* cubic BN (F-43m) with Zn at 1.56% of the B positions and a dopant density of 1.3 × 10²¹ /cm³, periodic array of neutral dopants, at the undoped r2SCAN lattice, no spin-orbit coupling: HSE06 on r2SCAN geometries (remark: not checked against measurements; unreliable, as the coarse k-mesh may polarize the carriers falsely; its carriers are neither clearly free nor bound) difference in conduction band edge energy between spin channels (minority minus majority) 0.005 eV